Computed values

SmTiFe11 (space group Imm2) was studied in GGA-PBE, where its lattice parameter along the a axis equals 4.703 Å, its b-axis length equals 8.517 Å and its cell length c equals 8.533 Å.

Pb2HfZrO6 (space group P4/mmm, no. 123) was studied in LDA (remark: doubtful), where its average electron effective mass equals 0.27 m0.

Within GGA-PBEsol, SnSi5 (space group I-4m2, no. 119) is found to have a density of 3.240 g/cm^3, a mean nearest-neighbour distance of 2.404 Å, a lattice parameter along the a axis of 3.966 Å, a cell length c of 16.89 Å and an avg. NN distance at the Sn site (4 neighbors) of 2.545 Å.

Within SevenNet-0 (machine-learned potential), SnGe3SeTe3 (space group Cm, no. 8) ((001) biaxial strain, ε = -2%) is found to have an E_strained − E_unstrained of 5.223 meV/atom and an avg. in-plane stress (+ = tension) of -1.477 GPa.

In2AlNAs2 (space group P3m1) was studied in MACE-MPA-0 (machine-learned potential), where its ΔE_f equals -0.09 eV atom⁻¹.

Hf2Zr2GeO10 (space group R-3m, no. 166) was studied in r²SCAN, where its average electron effective mass equals 2.94 m0.

Li4Cr5Sn3O16 (space group Cm, no. 8) was studied in r²SCAN, where its magnetic moment per atom equals 0.50 μB per atom.

MgAu2SnS4 (space group I-4) was studied in GGA-PBEsol, where its cell volume per atom equals 22.9 Å³/atom.